Computed values

| Crystal | Symmetry | System | Theory | Remark | Result |
|---|---|---|---|---|---|
| GdCoB2 | Cc | - | HSE06 | - | largest atomic spin magnetic moment 6.910 μB |
| TlNiO₃ (thallium nickelate) | #62 | (100) slab, 10.6 Å thick | HSE06 | - | largest atomic spin magnetic moment 1.077 μB |
| Mo1 O4 Zr1 | #141 | - | r2SCAN+rVV10 | - | largest atomic spin magnetic moment 1.437 μB |
| Al3 B1 N2 P2 | #115 | neutral N vacancy, 64-site supercell | r²SCAN | doubtful: the result may have an error that comes from the set-up or the analysis | largest atomic spin magnetic moment 0.067 μB |
| Ag3 Al4 Au1 Cu4 Mn4 | #215 | - | PBEsol | - | largest atomic spin magnetic moment 3.528 μB; MAE per atom (> 0 for easy axis) 0.000 meV atom⁻¹; magnetocrystalline anisotropy constant K (K > 0 for an easy axis) 0.000 MJ/m³; orbital magnetic moment of the most magnetic element 0.004 μB; mixing energy relative to MnAuCuAl and MnAgCuAl in the F4̄3m structure 1.250 meV atom⁻¹ |
| CaFeO₃ (calcium ferrate(IV)) | #62 | (100) slab, 5.3 Å thick | HSE06 | - | largest atomic spin magnetic moment 3.188 μB |
| CsNiBr₃ (cesium nickel bromide) | #194 | - | r²SCAN | - | largest atomic spin magnetic moment 1.549 μB |
| Cl6 Fr2 In1 Li1 | #225 | neutral Li vacancy, 40-site supercell | r2SCAN+D4 | - | largest atomic spin magnetic moment 0.053 μB |
| Cr2 Ge1 Mn1 S6 | #146 | Sb-for-S substitution (site 2 of 2), 1-in-18 replacement | r²SCAN | - | largest atomic spin magnetic moment 4.292 μB |
| NiPSe3 | C2/m | - | r2SCAN+rVV10 | not the ground state | largest atomic spin magnetic moment 1.363 μB |
| VPd3 | Pm-3m | Cd substituting for Pd, 1 in 24 | r²SCAN | not the ground state | largest atomic spin magnetic moment 1.894 μB |
| Ni2Mo3O8 | P63mc | Nb substituting for Mo, 1 in 6 | mTASK | - | largest atomic spin magnetic moment 1.746 μB |